Within DFT-HSE06, tetragonal Zn2RuY (No. 139) is found to have a density of states within about 0.2 eV of the Fermi level of 0.282 states/eV per atom and a mean Fermi velocity of 7.821 10⁵ m/s.
hexagonal ZnAgY (No. 187) was studied in DFT-r2SCAN, where its formation energy equals -0.36 eV per atom.